Simulation summary

According to DFT (r2SCAN), As substituting for Si at the Σ9 (221)[1-10] symmetric tilt grain boundary in diamond-cubic Si (charge 0, one solute atom per 1.33 nm²) (remark: not checked against measurements; a carrier is delocalized, so it depends on the cell's size) has a segregation energy at the preferred site with respect to the substitutional position in bulk Si (negative = exothermic) of -0.18 eV.